Calculated properties

Calculations on the (1 0 0) face of SbO(SO₄) (space group P-1, no. 2) (O termination above S, O, 2 O and O) with r²SCAN yield a surface energy γ of 0.35 J/m².
Calculations on the (110) surface of Sr6NbO8 (space group Fm-3m) (ending in half a plane of Sr over 2 O, from the bulk band edges) with r²SCAN yield an electron affinity (EA) of 2.05 eV.
Calculations on the (1 1 1) face of L12 FePd₃ (FePd₃ termination above FePd₃) with r²SCAN yield a shift of the outer Fe atoms toward the vacuum, relative to the slab midplane of -0.16 Å and a shift of the outer Pd atoms toward the vacuum, relative to the slab midplane of 0.01 Å.
Calculations on the (0001) face of ZrNb₃Sn₂C₂ (space group P3m1, no. 156) (Sn termination above Nb, C, Nb, Sn and Nb and, on the other side, Zr termination above C) with r²SCAN yield an average surface energy of 1.80 J/m² and a directionally averaged mean tensile surface stress f of 2.5 N/m.
With HSE, we obtain for the Ga_Si–N_O pair in quartz (SiO₂) (space group P3₂21, no. 154) an Eb (Ga_Si⁰ + N_O⁺ → (Ga_Si–N_O)⁺, positive = bound) of 2.25 eV, an Eb (Ga_Si⁰ + N_O⁰ → (Ga_Si–N_O)⁰, positive = bound) of 1.70 eV, an Eb (Ga_Si⁻ + N_O⁰ → (Ga_Si–N_O)⁻, positive = bound) of 0.14 eV and an Eb (Ga_Si⁻ + N_O⁻ → (Ga_Si–N_O)²⁻, positive = bound) of -1.56 eV.
Calculations on the Al_Hf–Zr_Hf pair in polar orthorhombic HfO₂ (space group Pca2₁, no. 29) with HSE (remark: the host may rearrange around Al_Hf(+1)) yield an Eb (Al_Hf⁺ + Zr_Hf⁰ → (Al_Hf–Zr_Hf)⁺, positive = bound) of 0.01 eV.
Calculations on the (01-12) surface of MoB3 (space group R-3m) (ending in half a plane of B over MoB2) with r²SCAN yield a surface energy γ of 2.77 J/m².
Calculations on the (1 0 0) face of KNa₂BN₂ (space group I4/mmm, no. 139) (KNa₂BN₂ termination above KNa₂BN₂) with r²SCAN yield an energy separation of unfilled surface states below the conduction-band bottom of 1.30 eV and an average surface stress (fxx + fyy)/2 (positive in tension) of 0.3 N/m.